Calculated properties

Calculations on rhombohedral Ba<sub>6</sub>Ni<sub>3</sub>Sc<sub>2</sub>IrO<sub>18</sub> (space group R-3m, No. 166) with r2SCAN+U yield a modulation period of the spiral spin structure of 17 angstrom, an angular deviation δθ from collinearity for the nearest twisted spin pair in the magnetic spiral of 60 degrees and a spin rotation per unit length along the spiral propagation direction of 208 ° per nm.